With r2SCAN+rVV10, we obtain for C₇H₅FN₃S₄ (P4̄2₁m, tetragonal) an E_form of -0.01 eV atom⁻¹.

With r2SCAN, we obtain for Mo2NiPd6 (Fmmm) an E_form of -0.04 eV atom⁻¹.

Calculations on Mg₂NiAs₂ (P6₃/mmc, hexagonal) with r2SCAN yield an E_form of -0.49 eV atom⁻¹.

Calculations on Ca3Pd2Ge3 (Cmcm) with r2SCAN yield an E_form of -0.78 eV atom⁻¹.

With r2SCAN+rVV10, we obtain for RbNa₂PSe₄ (P4̄2₁c, tetragonal) an E_form of -0.96 eV atom⁻¹.

With r2SCAN, we obtain for Ag₃CuSe₂ (Ibam, orthorhombic) an E_form of -0.10 eV atom⁻¹.

With r2SCAN, we obtain for TbPaGe₂O₈ (I4̄m2, tetragonal) an E_form of -2.90 eV atom⁻¹.

With r2SCAN, we obtain for Gd4Si2O7S3 (I41/amd) an E_form of -3.13 eV atom⁻¹.

Calculations on Mn₄FeRh₅ (P4/mmm, tetragonal) with r2SCAN yield an E_form of -0.40 eV atom⁻¹.

Calculations on EuY2Se3 (P-3m1) with r2SCAN+rVV10 yield an E_form of -2.16 eV atom⁻¹.

Calculations on Sc₃IrCu₂ (P3̄m1, trigonal) with r2SCAN yield an E_form of -0.59 eV atom⁻¹.

Calculations on Y₂Ru₂Zn₁₅ (R3̄m, rhombohedral) with r2SCAN yield an E_form of -0.26 eV atom⁻¹.

With r2SCAN, we obtain for SrNb₁₀SiO₁₉ (P6₃, hexagonal) an E_form of -2.77 eV atom⁻¹.

Calculations on PaO(AsO₄) (C2/c, monoclinic) with r2SCAN yield an E_form of -2.59 eV atom⁻¹.

With r2SCAN, we obtain for Mg₄In₁₅Ga (P4/mmm, tetragonal) an E_form of -0.04 eV atom⁻¹.

With r2SCAN, we obtain for L21 Cu₂ZrIn an E_form of -0.28 eV atom⁻¹.

Calculations on Ca₇SnGe₂N₂ (Cmmm, orthorhombic) with r2SCAN yield an E_form of -0.88 eV atom⁻¹.

Calculations on Tb₂O₂(CO₃) (Cmcm, orthorhombic) with r2SCAN yield an E_form of -3.08 eV atom⁻¹.

Calculations on Sc3ZrNi4 (R-3m) with r2SCAN yield an E_form of -0.44 eV atom⁻¹.

Calculations on Mg₂NiSi₂ (C2/m, monoclinic) with r2SCAN yield an E_form of -0.30 eV atom⁻¹.

With r2SCAN, we obtain for Cs₂Pt₃O₈ (C2/m, monoclinic) an E_form of -0.89 eV atom⁻¹.

With r2SCAN+rVV10, we obtain for Sb3NS3 (P63/m) an E_form of -0.13 eV atom⁻¹.

With r2SCAN, we obtain for La₂TiPt₄Si₃ (P4̄m2, tetragonal) an E_form of -1.16 eV atom⁻¹.

Calculations on La₂MnNi₉ (Cmmm, orthorhombic) with r2SCAN yield an E_form of -0.24 eV atom⁻¹.

Calculations on LaNi4Sn2 (I4/mcm) with r2SCAN yield an E_form of -0.40 eV atom⁻¹.

Calculations on FeRu5Al6 (Immm) with r2SCAN yield an E_form of -0.69 eV atom⁻¹.

Calculations on C₅H₁₆Cl₂O₉P₂Zn (P1̄, triclinic) with r2SCAN+rVV10 yield an E_form of -0.90 eV atom⁻¹.

With r2SCAN, we obtain for Ta₂Nb₃Mo₄ (P3̄m1, trigonal) an E_form of -0.16 eV atom⁻¹.

Calculations on BaSrCu2O4 (P4/mmm) with r2SCAN+U yield an E_form of -1.92 eV atom⁻¹.

With r2SCAN, we obtain for Sc₂MgBi (P4/mmm, tetragonal) an E_form of -0.41 eV atom⁻¹.

With r2SCAN, we obtain for Sc₂Co₂Zn (C2/c, monoclinic) an E_form of -0.23 eV atom⁻¹.

Calculations on VFeSb (F4̄3m, cubic) with r2SCAN yield an E_form of -0.12 eV atom⁻¹.